With r2SCAN, we obtain for an O atom (bonded to 3 In; 3.98 Å from the defect) at interstitial H (charge -1; as H on metal; nearest metals Ga at 1.6 Å, In at 2.7 Å, Ga at 2.7 Å, Ga at 2.9 Å and Zn at 2.9 Å) in amorphous InGaZnO4 of low density (5.24 g/cm³) (remark: not checked against measurements; a learned potential made the glass; usually not the lowest form at this charge; without the cell's charged background, about 0.2 eV higher per unit of positive charge; with the core hole its sign may differ) an initial-state O 1s binding-energy shift (relative to its element's mean in the defect-free film) of -0.46 eV and an initial-state O 1s binding-energy shift (relative to the same atom without the defect) of -0.14 eV.